Computed values

- wurtzite GaN in P63mc, Sr on Ga's site, charge -1, no free-carrier scattering, 1e20 defects/cm³, 300 K, relaxation-time approximation: HSE06 (partly with r²SCAN force constants) + T-matrix and Boltzmann transport (remark: the same calculation in r2SCAN missed its lab check on dopants that give free carriers; the defect's scattering is probably a little low; from a small supercell, whose images affect the defect strongly) cut-off frequency below which phonon modes account for 50% of the lattice heat conduction 2.2 THz, phonon MFP at 50% thermal conductivity accumulation 240 nm
- NH₂N(ads) on β-Mo₂N(001) (Mo/N-term.): RPBE//rev-vdW-DF2 (remark: the same calculation in rev-vdW-DF2 missed its lab check) formation energy referenced to gas-phase NH₃ and H₂ 1.26 eV
- gaseous MoCl(OH), name: chloro(hydroxo)molybdenum: ωB97M-V//ωB97X-D3(BJ) ground-state 2S + 1 value 5
- tungsten(VI) oxide in P2₁/c, monoclinic, Mo_W: DD-RSH-CAM (remark: less sure for a partly filled d or f shell; a charge may not be stable) acceptor ionization energy (0/−1) 3.08 eV, transition level ε(0/−1) measured down from the CBM 0.81 eV
- wurtzite-type ZnO with sodium substituted on 8.33% and aluminum on 8.33% of the cation sites, zero external stress, random alloy modelled by one Zn₄₀Na₄Al₄O₄₈ SQS: r²SCAN+rVV10 effective coordination number of oxygen 3.7, average bond distance of O to its bonded neighbors 1.944 angstrom
- hexafluorobutadiene adsorbed on hydroxylated anatase TiO2(001), with 4.7 terminal OH per nm², non-dissociative adsorption, θ = 0.78 nm⁻²: ωB97M-V//r²SCAN+rVV10 (remark: not checked against measurements; the real surface's reconstruction is left out) adsorption energy E_ads (negative = exothermic) -0.58 eV
- amorphous Ga2O3, O atom (bonded to 3 Ga; 3.81 Å from the defect) at interstitial H (charge -1; as a hydroxyl; nearest metals Ga at 2.4 Å, Ga at 2.4 Å, Ga at 2.5 Å, Ga at 2.8 Å and Ga at 3.2 Å): LAK on r²SCAN geometries (remark: such values missed their lab check; a learned potential made the glass; metals trap two of the electrons, and in HSE06 such forms are almost never as stable as charge +1; includes a lasting rearrangement of the glass) ¹⁷O C_Q 5.55 MHz
- gas-phase dissociative ionization e⁻ + TeMe(CF3) → Te(CF3) + CH3⁺ + 2 e⁻: B2GP-PLYP-D3(BJ)//ωB97X-D3(BJ) (remark: not checked against measurements) thermochemical threshold at 0 K 12.05 eV